With HSE06+D3, we obtain for a nanosheet of NaCN4H3O in #51 (2 ML) an electron effective mass of 1.23 m0.

Calculations on a (010) slab of NiIn2 in #70 (t_film = 9.4 Å) with DFT (r2SCAN) yield a ⟨d_NN⟩ of 2.589 Å, a separation of the film's two opposite outermost atomic planes of 8.619 Å and a shortest interatomic distance of 2.534 Å.

Calculations on Sc4ZrAg in #123 with DFT (PBEsol) yield a stiffness matrix element C33 of 99.69 GPa, a stiffness matrix element C44 of 49.47 GPa, a ν (Hill average) of 0.291, a polycrystalline longitudinal sound velocity of 4.878 km/s, an isotropic aggregate V_S of 2.649 km/s and a Debye temperature from elastic constants of 314.1 K.

Calculations on a neutral gallium antisite on the vanadium site (site 1 of 2) in V5RuGa2 in #115 (supercell size: 32 atoms, reference: pure elements) with BEEF-vdW (remark: doubtful: it includes the strain energy of another functional's geometry) yield an E_f of 0.46 eV.

Calculations on a neutral vacancy on the germanium sublattice (site 1 of 2) in Zr2Ge in #157 (germanium-rich, 27 atoms/cell) with AM05 (remark: doubtful: it includes the strain energy of another functional's geometry) yield an E_f of 3.76 eV.

Calculations on USbAsO6 in #8 with rVV10 yield a calculated E_gap of 1.50 eV.

Calculations on a neutral vacancy on the titanium sublattice in TiPd2Zn3 in #99 (supercell size: 24 atoms, reference: pure elements) with hybrid DFT (HSE06) (remark: doubtful: it includes the strain energy of another functional's geometry) yield an E_f of 1.39 eV.

Calculations on a (110) slab of CaLa5 in #123 (t_film = 5.1 Å) with HSEsol yield a calculated E_gap of 0.00 eV.

Calculations on CaGa3Al in #107 with DFT (r2SCAN) yield an electronic DOS in a window of about ±0.4 eV centered on the Fermi energy of 0.223 states/eV per atom.

With PET-MAD-S 1.6 (machine-learned potential), we obtain for Pd7CuP2 in #139 a lowest q = 0 optical phonon frequency ν_opt (minus sign if imaginary) of 57.18 cm-1.

With DFT (r2SCAN), we obtain for scandium on the tantalum site in Ta2W3Mo2 in #12 (doped with 12.5% scandium) a cell parameter a of 9.624 Å, a cell parameter along the b axis of 4.512 Å, a c lattice constant of 5.310 Å, a mean distance between the dopant and its 14 nearest neighbours of 2.966 Å and a relative variation of the volume per atom of 0.345 %.

Calculations on CdZn4SeTe4 in #160 with Stillinger-Weber (force field) yield a Voigt–Reuss–Hill shear modulus of 21.92 GPa, a modulus of elasticity (Hill average) of 57.88 GPa, a stiffness matrix element C11 of 81.48 GPa, a stiffness matrix element C12 of 38.58 GPa, a stiffness matrix element C13 of 37.58 GPa and a stiffness matrix element C33 of 92.55 GPa.

Calculations on CaMgNbN3 in #5 with WC yield a calculated E_gap of 1.19 eV.

With hybrid DFT (HSE06), we obtain for a neutral gallium antisite on the indium site (next to 2 As and 2 P) in In3Ga2PAs4 in #8 (supercell of 30 atoms) a calculated maximum gap around the Fermi energy of 0.773 eV and a calculated energy gap between occupied and unoccupied states of 0.773 eV.

With hybrid DFT (HSE06), we obtain for germanium on the boron site in In3BN4 in #215 (site fraction 1/8) (remark: doubtful: it includes the strain energy of another functional's geometry) a substitution energy of 0.14 eV.

Calculations on a (100) slab of Ir3RhAl4 in #139 (t_film = 6.3 Å) with r²SCAN+SOC yield a WF of 4.98 eV.

Calculations on bismuth on the titanium site (site 1 of 4) in Ti7NbN8 in #166 (doped with 3.57% bismuth) with DFT (r2SCAN) yield a cell parameter a of 3.030 Å, a c lattice constant of 59.51 Å, a mean distance between the dopant and its 6 nearest neighbours of 2.294 Å and a relative variation of the volume per atom of 2.313 %.

Calculations on a neutral S vacancy (4-fold site) in Fe3S8 in R-3 (33-atom cell, S-rich) with DFT (r2SCAN) (remark: doubtful: it includes the strain energy of another functional's geometry) yield an E_f of 3.17 eV.

With hybrid DFT (HSE06), we obtain for a neutral vacancy on the sulfur sublattice in Cd2OS in #156 (supercell size: 36 atoms, reference: pure elements) (remark: doubtful: it includes the strain energy of another functional's geometry) an E_f of 1.42 eV.

Calculations on a neutral vacancy on the manganese sublattice in Heusler Co2MnGa in #225 (supercell size: 32 atoms, reference: pure elements) with DFT (PBEsol) yield an E_f of 2.54 eV.

With hybrid DFT (HSE06), we obtain for tin on the phosphorus site in In3GaPSb3 in #1 (site fraction 1/4) a substitution energy of 1.31 eV.

With DFT (PBEsol), we obtain for WRuIr2O8 in #35 an electronic DOS in a window of about ±0.4 eV centered on the Fermi energy of 0.499 states/eV per atom.

With hybrid DFT (HSE06), we obtain for a (110) slab of Ta3VW4 in #123 (t_film = 11.2 Å) a WF of 4.93 eV.

Calculations on iridium on the iron site in Sr3RuFe2O9 in #164 (site fraction 1/6) with DFT (PBEsol) yield an electronic DOS in a window of about ±0.4 eV centered on the Fermi energy of 0.393 states/eV per atom, a spin polarisation near the Fermi level of 11.17 %, a net spin magnetisation per cell of 25.73 μB and a maximum spin magnetic moment on a single atom of 3.305 μB.

With DFT (r2SCAN), we obtain for a neutral As-on-P antisite in La2Pd2PAsO2 in P4mm (32-atom cell, from the pure elements) an E_f of 0.10 eV.

Calculations on NbAu6Zn in P4/mmm with DFT (PBEsol) yield an electronic DOS in a window of about ±0.4 eV centered on the Fermi energy of 0.819 states/eV per atom.

With hybrid DFT (HSE06), we obtain for the (11-20) surface of Lu2Te3 in R-3 (14.6 Å film) a calculated E_gap of 1.80 eV.

With hybrid DFT (HSE06), we obtain for a (100) slab of Sc6RuCo in #139 (t_film = 11.1 Å) (remark: doubtful) a WF of 3.36 eV.

With hybrid DFT (HSE06), we obtain for oxygen on the fluorine site in cubic Rb2TiF6 (site fraction 1/24) a calculated energy gap between occupied and unoccupied states of 2.794 eV, a net spin magnetisation per cell of 1 μB and a maximum spin magnetic moment on a single atom of 0.749 μB.

Calculations on TiSi2C3 in Cm with evGW0@r²SCAN yield a calculated maximum gap around the Fermi energy of 2.510 eV and a calculated energy gap between occupied and unoccupied states of 2.510 eV.

Calculations on the (110) surface of Pt3Si in C2/m (13.6 Å film) with DFT (r2SCAN) yield a WF of 5.43 eV.

Calculations on Cr3W3Os2S8 in P1 with DFT (r2SCAN) yield an isotropic aggregate V_S of 2.904 km/s and a Debye temperature from elastic constants of 390.4 K.